DFT results

* V_N–S pair near the SiO2/GaN heterointerface on the polar faces, 1.3 Å inside GaN from interface 1, SiO2/GaN on the (0001) Ga face: r2SCAN (remark: one site in one model; the defect moves or rebonds away from this site; includes a wider rearrangement of the stack; a lower state of another sort isn't counted; its rebonding leaves an atom further out short of a bond; not checked against measurements) passivation reaction energy (negative if exothermic) exchanging atoms with orthorhombic S8 (Fermi level at mid-gap of GaN) -2.12 eV, passivation reaction energy (negative if exothermic) from H2S, releasing H2 (Fermi level at mid-gap of GaN) -1.84 eV
* an As dangling bond (backed by one As, one Ga and one In) with added S near the interface of Al2O3 on As-terminated In0.5Ga0.5As(001), 0.9 Å into the In0.5Ga0.5As from interface 1, the upper As-terminated (001) face of In0.5Ga0.5As against Al2O3: HISS (remark: one site in one model; the site was built around H, so may be tight; a lower structure may be missing; the passivant also bonds to other atoms; not checked against measurements) passivation reaction energy (negative if exothermic) exchanging atoms with orthorhombic S8 (Fermi level at mid-gap of In0.5Ga0.5As) -1.09 eV, passivation reaction energy (negative if exothermic) from H2S, releasing H2 (Fermi level at mid-gap of In0.5Ga0.5As) -0.60 eV
* SiO2 on (001)-oriented Si (structure model 3), Si dangling bond (backed by three Si, a centre of the Pb family) with added S near the interface, located in Si, interface 1 at a distance of 0.9 Å: HISS (remark: one site in one model; the site was built around H, so may be tight; a lower structure may be missing; the passivant also bonds to other atoms; its rebonding leaves an atom further out short of a bond; not checked against measurements) passivation reaction energy (negative if exothermic) exchanging atoms with orthorhombic S8 (Fermi level at mid-gap of Si) -1.29 eV, passivation energy using H2S, liberating H2, negative when exothermic, with EF at gap centre of Si -0.79 eV